La2CoPt (Amm2) | DFT (r2SCAN) | mean atomic volume: 24 Å³/atom
vanadium ditelluride (C2/m) | r2SCAN+rVV10 | mean atomic volume: 26 Å³/atom
NaPb2VF8 (P-1) | r2SCAN+U | mean atomic volume: 15 Å³/atom
Ce3NbO4S3 (Pbam) | DFT (r2SCAN) | mean atomic volume: 18 Å³/atom